When the Sr_La-Si_Al complex in rhombohedral perovskite LaAlO3 (charge 0, atom: Sr with 12 O at 2.58 to 2.86 Å and 2 Al at 3.26 Å, part of the defect) is calculated with DFT-r2SCAN, the QTAIM atomic charge of Sr in the ground state is 1.61 e.

When one Sr atom on free-standing monolayer 1H-MoS2 with two neighbouring empty S columns (where it lands) is calculated with r2SCAN+rVV10, the Bader charge of Sr is 1.54 e, the Hirshfeld magnetic moment of Sr is 0.00 Bohr magnetons, the total magnetisation is 0.0 Bohr magnetons, the nearest-neighbor Sr–S distance is 3.10 Å and the nearest-neighbor Sr–Mo distance is 3.25 Å.